Calculated properties

ordered Y<sub>3</sub>In<sub>0.5</sub>Ga<sub>0.5</sub>N<sub>4</sub> [C2/m, #12], +1.6% uniaxial strain along [010], other dimensions held
functional: DFT-LDA
mean electron mass: 0.32 electron masses

ordered PbZr<sub>0.5</sub>Ti<sub>0.5</sub>O<sub>3</sub> [I4mm, #107], -0.8% biaxial strain in the (001) plane
functional: DFT-LDA
remark: doubtful
mean electron mass: 0.78 electron masses

ordered In<sub>0.5</sub>Ga<sub>0.5</sub>N [R-3m, #166]
functional: DFT (PBEsol)
mean electron mass: 0.27 electron masses

chalcopyrite lithium indium telluride [I-42d, #122]
functional: DFT (PBEsol)
mean electron mass: 0.19 electron masses

ordered Hf<sub>0.5</sub>Ti<sub>0.5</sub>O<sub>2</sub> [Pmn2<sub>1</sub>, #31], at 2 GPa
functional: DFT (PBE)
remark: doubtful
mean electron mass: 1.66 electron masses

SiS2-type beryllium chloride, +1.2% biaxial strain in the (001) plane
functional: PBEsol+D3
mean electron mass: 0.38 electron masses

Cd3MgSe2Te2 [P3m1]
functional: DFT (PBE)
mean electron mass: 0.09 electron masses

ordered GeHf<sub>0.5</sub>Ti<sub>0.5</sub>O<sub>3</sub> [P4/mmm, #123], on the lattice of Sn2HfTiO6
functional: DFT (PBEsol)
mean electron mass: 0.26 electron masses